a free-standing (001) film of 6 cation layers cut from antipolar orthorhombic (Pbca) HfO2, indexed on a 10.0 × 5.2 × 5.0 Å cell, bare, doped with 1 Si for Hf per 52 Å² cell, dopants in the second cation layer / one-shot HSE06 on r2SCAN+rVV10 orbitals and geometries (remark: the same calculation in r2SCAN+rVV10 missed its lab check; includes a lasting rearrangement of the host) / segregation energy relative to the film center (negative = favorable): -1.386 eV per Si
freestanding (101)-oriented tetragonal ZrO2 (P42/nmc) thin film with a thickness of 6 cation layers, indexed on a 3.6 × 3.6 × 5.2 Å cell, with 2 H2O taken up on each face, doped with 1 Si for Zr per 45 Å² cell, dopants in the outermost cation layer / one-shot HSE06 on r2SCAN+rVV10 orbitals and geometries (remark: the same calculation in r2SCAN+rVV10 missed its lab check) / segregation energy relative to the film center (negative = favorable): -0.744 eV per Si